Simulation summary

CHCCHCHCO on the (111) surface of platinum was studied in rev-vdW-DF2, where its shortest C-Pt distance (adsorbate C, surface Pt) equals 1.99 Å, its longest C–H bond in the adsorbed species equals 1.10 Å, its longest carbon-carbon bond length in the adsorbate equals 1.51 Å and its d_C–O of the adsorbed species equals 1.20 Å.